Simulation summary

| Compound | System | Method | Remark | Result |
|---|---|---|---|---|
| HfBr₄/α-cristobalite SiO₂(101), single-silanol density 4.9 nm⁻² | coverage 0.61 per nm², intact | r2SCAN+rVV10 | - | surface deformation energy 0.73 eV; ΔE_def of the adsorbate 1.35 eV; interaction energy (E_int) of the distorted fragments, adsorbate and surface -3.19 eV; ΔEc,nl on adsorption (nonlocal dispersion term) -0.44 eV; ZPE change on adsorption 0.02 eV; highest harmonic wavenumber of the adsorbate 253 cm⁻¹ |
| SiMe2Cl2 adsorbed on hydroxylated α-Al2O3(0001), with 15.3 bridging OH per nm² | coverage 0.73 per nm², intact | r2SCAN+rVV10 | - | surface deformation energy 0.02 eV; ΔE_def of the adsorbate 0.02 eV; interaction energy (E_int) of the distorted fragments, adsorbate and surface -0.58 eV; ΔEc,nl on adsorption (nonlocal dispersion term) -0.30 eV |
| acetic acid adsorbed on amorphous HfO2 with 6.7 OH per nm² | coverage 0.84 per nm², intact | r2SCAN+rVV10 | one small patch, and a learned potential made the glass | surface deformation energy 0.30 eV; ΔE_def of the adsorbate 0.19 eV; interaction energy (E_int) of the distorted fragments, adsorbate and surface -1.82 eV; ΔEc,nl on adsorption (nonlocal dispersion term) -0.35 eV |
| TaCl₅ on clean Si(100)-p(2×2) with buckled dimers | coverage 0.85 per nm², intact | r2SCAN+rVV10 | partly dissociated, with a bond stretched by over 18%; at best metastable, as a reacted form is lower in r2SCAN+rVV10 | surface deformation energy 0.64 eV; ΔE_def of the adsorbate 2.45 eV; interaction energy (E_int) of the distorted fragments, adsorbate and surface -5.31 eV; ΔEc,nl on adsorption (nonlocal dispersion term) -0.47 eV; ZPE change on adsorption 0.01 eV; highest harmonic wavenumber of the adsorbate 404 cm⁻¹ |